Calculated properties

r2SCAN gives AgCuAl (space group Imm2) a density of electronic states g(E) within roughly 0.2 eV on either side of the Fermi level of 0.209 states/eV per atom and a mean Fermi speed of 11.55 10⁵ m/s.

PBE gives a (111)-oriented β-cobalt surface (thickness t = 4.0 Å) a density of electronic states g(E) within roughly 0.2 eV on either side of the Fermi level of 0.748 states/eV per atom, a degree of spin polarisation around EF of -56.86 % and a maximum site-projected spin moment of 1.736 μB.

PBE gives a (001) slab of tetragonal Cu2As (copper arsenide) (space group P4/nmm, No. 129) (thickness t = 11.9 Å) a density of electronic states g(E) within roughly 0.2 eV on either side of the Fermi level of 0.424 states/eV per atom.

r2SCAN gives a (110) slab of cubic LiBeIrCu intermetallic (space group F-43m, No. 216) (thickness t = 3.9 Å) (remark: doubtful) a density of electronic states g(E) within roughly 0.2 eV on either side of the Fermi level of 0.339 states/eV per atom.

r2SCAN gives rhombohedral CsCd4As3 (cesium cadmium arsenide) (space group R-3m, No. 166) a density of electronic states g(E) within roughly 0.2 eV on either side of the Fermi level of 0.035 states/eV per atom.

r2SCAN predicts that the (001) surface of MoSi (space group P213) (7.3 Å film) has a density of electronic states g(E) within roughly 0.2 eV on either side of the Fermi level of 0.683 states/eV per atom.

WC+SOC gives a (11-20)-oriented rhombohedral AsIn2P surface (space group R-3m, No. 166) (thickness t = 9.8 Å) a density of electronic states g(E) within roughly 0.2 eV on either side of the Fermi level of 0.550 states/eV per atom.

r2SCAN gives a (111)-oriented slab of GdPt3 intermetallic (around 9 Å in thickness) a density of electronic states g(E) within roughly 0.2 eV on either side of the Fermi level of 0.804 states/eV per atom, a degree of spin polarisation around EF of 4.07 % and a maximum site-projected spin moment of 7.034 μB.

r2SCAN gives the (110) surface of beta-SrSi2 (space group I41/amd) (4.7 Å film) a density of electronic states g(E) within roughly 0.2 eV on either side of the Fermi level of 0.360 states/eV per atom.

LDA gives a (100)-oriented orthorhombic AsNbPTa surface (space group Imm2, No. 44) (thickness t = 10.0 Å) a density of electronic states g(E) within roughly 0.2 eV on either side of the Fermi level of 0.561 states/eV per atom.

PBEsol gives the (11-20) surface of Ti2CN (space group R-3m) (6.0 Å film) a density of electronic states g(E) within roughly 0.2 eV on either side of the Fermi level of 0.539 states/eV per atom.

PBE predicts that the (001) surface of NiS (space group Fm-3m) (9.3 Å film) has a density of electronic states g(E) within roughly 0.2 eV on either side of the Fermi level of 0.913 states/eV per atom.

PBE gives the (11-20) surface of HfNb2VC4 (space group R3m) (7.9 Å film) a density of electronic states g(E) within roughly 0.2 eV on either side of the Fermi level of 0.420 states/eV per atom.

WC predicts that cubic titanium hydride has a density of electronic states g(E) within roughly 0.2 eV on either side of the Fermi level of 0.579 states/eV per atom and a mean Fermi speed of 1.916 10⁵ m/s.

Experiment gives FeBr2 (P-3m1) an ordered moment of 4.4 μB (hexagonal, for Fe, neutron diffraction). PBE predicts that CdI2-type iron(II) bromide (space group P-3m1, No. 164) has a density of electronic states g(E) within roughly 0.2 eV on either side of the Fermi level of 1.059 states/eV per atom, a mean Fermi speed of 1.032 10⁵ m/s, a degree of spin polarisation around EF of -100 % and a maximum site-projected spin moment of 3.362 μB.

LDA gives a (10-10)-oriented hcp ruthenium surface (thickness t = 4.6 Å) a density of electronic states g(E) within roughly 0.2 eV on either side of the Fermi level of 1.419 states/eV per atom.